Simulation summary

crystal	symmetry	theory	remark	result
Nb	Im-3m	PBEsol on rescaled r²SCAN geometries	not checked against measurements	bulk ballistic G/A along [1-21] (T = 300 K) 1.93 ×10¹⁵ S/m²
Ir	Fm-3m	RPBE on rescaled r²SCAN geometries	not checked against measurements	bulk ballistic G/A along [111] (T = 300 K) 1.88 ×10¹⁵ S/m²
Co	Fm-3m, #225	PBEsol	not checked against measurements	bulk ballistic G/A along [011] (T = 300 K) 1.66 ×10¹⁵ S/m²
Al3Sc	Pm-3m, #221	RPBE on rescaled r²SCAN geometries	not checked against measurements	bulk ballistic G/A along [10-1] (T = 300 K) 0.562 ×10¹⁵ S/m²
WC	P-6m2, #187	r2SCAN	not checked against measurements	bulk ballistic G/A along [1-100] (T = 300 K) 0.264 ×10¹⁵ S/m²
Au	Fm-3m	PBEsol + non-self-consistent spin-orbit coupling on rescaled r²SCAN geometries	not checked against measurements	bulk ballistic G/A along [011] (T = 300 K) 0.917 ×10¹⁵ S/m²
Pt	Fm-3m	PBEsol + non-self-consistent spin-orbit coupling	not checked against measurements	bulk ballistic G/A along [1-21] (T = 300 K) 1.77 ×10¹⁵ S/m²
W	Im-3m, #229	r2SCAN	not checked against measurements	bulk ballistic G/A along [001] (T = 300 K) 0.875 ×10¹⁵ S/m²
CoSi2	Fm-3m, #225	RPBE on rescaled r²SCAN geometries	not checked against measurements	bulk ballistic G/A along [1-21] (T = 300 K) 0.798 ×10¹⁵ S/m²
RuSi	Pm-3m, #221	PBEsol + non-self-consistent spin-orbit coupling on rescaled r²SCAN geometries	not checked against measurements	bulk ballistic G/A along [011] (T = 300 K) 0.431 ×10¹⁵ S/m²